DFT results

NH4Cd2ClF4 (#62) was studied in HSE06, where its calculated band gap equals 4.56 eV.